* AgCdCu in I4mm: r²SCAN+SOC density of states within about 0.2 eV of the Fermi level 0.261 states/eV per atom, mean Fermi velocity 12.86 10⁵ m/s
* AgCuTi in I4mm, on the lattice of ZrAgCu: WC density of states within about 0.2 eV of the Fermi level 0.594 states/eV per atom, mean Fermi velocity 2.676 10⁵ m/s, spin polarisation near the Fermi level 25.90 %, largest spin moment on one atom 0.464 μB
* C₄Hf₃Ta in Pm3̄m: HSE03 density of states within about 0.2 eV of the Fermi level 0.144 states/eV per atom
* Cu5Al3 in Cmmm, on the lattice of Ag5Al3: DFT-PBEsol density of states within about 0.2 eV of the Fermi level 0.276 states/eV per atom